{"formula": "Ca2NH", "sg": "Fd-3m", "case": "(110) surface, 8.8 Å film", "xc": "HSE06", "extent of the slab's atomic coordinates along the surface normal [Å]": 6.946, "shortest nearest-neighbor distance [Å]": 2.202}
{"formula": "ordered PbS0.25Se0.75", "sg": "C2/m, no. 12", "xc": "HSE06", "computed band gap [eV]": 0.8}
{"formula": "B2CoNb", "sg": "Pnma, no. 62", "case": "Co-site Rh, 1 in 8", "xc": "PBEsol", "energy of substitution [eV]": 0.8}
{"formula": "cubic barium tin oxide", "sg": "Pm-3m, no. 221", "case": "Sn-site Cr, 1 in 8", "xc": "AM05+U", "total spin moment m_s of the cell [μB]": 2.003, "maximum local spin moment [μB]": 2.329}
{"formula": "Cr3FeNb2", "sg": "R-3m, no. 166", "case": "Nb-site W, 1 in 8", "xc": "SOGGA", "D(E) averaged from about 0.4 eV below to about 0.4 eV above E_F [states/eV per atom]": 1.226, "near-E_F spin polarization [%]": 7.64, "total spin moment m_s of the cell [μB]": 8.862, "maximum local spin moment [μB]": 1.452}
{"formula": "HgS2Sn(100) surface", "sg": "P-1, no. 2", "case": "11.2 Å film", "xc": "r2SCAN", "average nearest-neighbor distance [Å]": 2.499, "extent of the slab's atomic coordinates along the surface normal [Å]": 10.00, "shortest nearest-neighbor distance [Å]": 2.378}
{"formula": "Au6Cu5In(001) surface", "sg": "P2/m, no. 10", "case": "6.6 Å film", "xc": "PBEsol", "remark": "doubtful", "D(E) averaged from about 0.2 eV below to about 0.2 eV above E_F [states/eV per atom]": 0.461}
{"formula": "zinc metasilicate", "sg": "Ibam, no. 72", "case": "Si-site Sb, 1 in 8", "xc": "r2SCAN", "energy of substitution [eV]": 6.2}